First-principles data

An O atom (bonded to 2 In, 1 Ga and 1 Zn at 1.88 to 2.65 Å) in amorphous phase of In-Ga-Zn-O with 3:2:1 cation stoichiometry (defect-free, quenched sample 6) was studied in r²SCAN with semicore states (remark: such values missed their lab check; a learned potential made the glass), where its C_Q(¹⁷O) equals 4.53 MHz.

antipolar orthorhombic Pbca Hf$_{0.5}$Zr$_{0.5}$O$_{2}$ with cation fractions of 12.5% scandium and 6.25% molybdenum (stress-free, one quasi-random Hf13Zr13Sc4Mo2O64 cell) was studied in PBEsol (remark: not checked against measurements), where its calculated E$_{gap}$ (counting any defect levels) equals 1.8 eV.

F on O's site next to Si on Ge's site in alpha-quartz GeO2 [P3121] (charge +1, C1 symmetry, local vibrational mode: the highest of 9) was studied in r2SCAN (remark: its lab check passed, but had no case like this; may lie within the host's longitudinal optical band), where its ²⁸Si→³⁰Si isotope shift of the harmonic frequency for the defect's Si atom equals -8.1 1/cm.

Within r2SCAN, cleavage fracture on (11-20) planes in trigonal silicon dioxide [#152] (α-quartz structure, a corrugated cut whose sides interlock by 1.05 Å, with O outermost on both sides) is found to have a decohesion energy without relaxation at a separation of 1.05 Å beyond the equilibrium interplanar spacing of 4.681 J/m2, a decohesion energy without relaxation at a separation of 1.4 Å beyond the equilibrium interplanar spacing of 5.934 J/m2, a decohesion energy without relaxation at a separation of 1.9 Å beyond the equilibrium interplanar spacing of 6.964 J/m2, a decohesion energy without relaxation at a separation of 2.6 Å beyond the equilibrium interplanar spacing of 7.400 J/m2 and a decohesion energy without relaxation at a separation of 3.6 Å beyond the equilibrium interplanar spacing of 7.523 J/m2.